Calculated properties

SCAN predicts that Co$_{2}$Ni$_{2}$VGe (P3m1, no. 156) (at 5 GPa) has a mean density of states in a window of roughly ±0.2 eV centred on E$_{F}$ of 0.899 states/eV per atom. GGA-PBE predicts that SnSi3C2Ge2 (P3m1) has a mean density of states in a window of roughly ±0.2 eV centred on E$_{F}$ of 0.084 states/eV per atom. GGA-PBE gives AuInS$_{2}$ (P3m1, no. 156) a mean density of states in a window of roughly ±0.2 eV centred on E$_{F}$ of 0.176 states/eV per atom and a mean magnitude of the group velocity on the Fermi surface of 3.665 10⁵ m/s. GGA-PBEsol predicts that TiNbCu$_{3}$ (I4mm, no. 107) has a mean density of states in a window of roughly ±0.2 eV centred on E$_{F}$ of 0.605 states/eV per atom, a near-E$_{F}$ spin polarization of 0.37 % and a highest spin magnetic moment among all atomic sites of 0.186 μB. LDA+U gives BaCuO$_{2}$ (Cmcm, no. 63) a mean density of states in a window of roughly ±0.2 eV centred on E$_{F}$ of 0.170 states/eV per atom. LDA gives cubic ZrAl$_{3}$ a mean density of states in a window of roughly ±0.2 eV centred on E$_{F}$ of 0.449 states/eV per atom and a mean magnitude of the group velocity on the Fermi surface of 7.123 10⁵ m/s. GGA-PBE gives PdSe (Fm-3m) a mean density of states in a window of roughly ±0.2 eV centred on E$_{F}$ of 0.570 states/eV per atom, a mean magnitude of the group velocity on the Fermi surface of 9.476 10⁵ m/s, a G$_{Hill}$ of 26.91 GPa, a polycrystalline Young's modulus (Hill) of 74.45 GPa, a C11 of 210.6 GPa and a C12 of 54.17 GPa. GGA-PBEsol gives NiAs-type TiAs (P6$_{3}$/mmc, no. 194) a mean density of states in a window of roughly ±0.2 eV centred on E$_{F}$ of 0.846 states/eV per atom. SCAN gives B2 RuAl (Pm-3m) a mean density of states in a window of roughly ±0.2 eV centred on E$_{F}$ of 0.749 states/eV per atom and a mean magnitude of the group velocity on the Fermi surface of 5.905 10⁵ m/s. GGA-PBE predicts that TaNbCN (P3m1, no. 156) (at 2.5 GPa) has a mean density of states in a window of roughly ±0.2 eV centred on E$_{F}$ of 0.396 states/eV per atom and a mean magnitude of the group velocity on the Fermi surface of 4.563 10⁵ m/s. TPSS predicts that TiWC (P3m1, no. 156) (biaxially strained by -2% in the (10$\bar{1}$0) plane) has a mean density of states in a window of roughly ±0.2 eV centred on E$_{F}$ of 0.344 states/eV per atom and a mean magnitude of the group velocity on the Fermi surface of 2.367 10⁵ m/s. GGA-PBEsol predicts that NiCuAl (I4mm) (-2% biaxial strain in the (100) plane) has a mean density of states in a window of roughly ±0.2 eV centred on E$_{F}$ of 0.455 states/eV per atom, a mean magnitude of the group velocity on the Fermi surface of 6.513 10⁵ m/s and a strain energy per atom of -0.651 meV per atom. GFN1-xTB (tight binding) predicts that SnSi$_{3}$C$_{4}$ (Cm, no. 8) has a mean density of states in a window of roughly ±0.2 eV centred on E$_{F}$ of 0.250 states/eV per atom. GGA-PBE gives HfCoNiSi$_{2}$ (I$\bar{4}$m2, no. 119) a mean density of states in a window of roughly ±0.2 eV centred on E$_{F}$ of 0.524 states/eV per atom, a near-E$_{F}$ spin polarization of 2.37 % and a highest spin magnetic moment among all atomic sites of 0.613 μB. PW91 gives a 2D form of ZrSnSe$_{4}$ a mean density of states in a window of roughly ±0.2 eV centred on E$_{F}$ of 0.200 states/eV per atom. LDA (VWN) gives PdPt$_{5}$ (P$\bar{6}$m2, no. 187) a mean density of states in a window of roughly ±0.2 eV centred on E$_{F}$ of 1.929 states/eV per atom.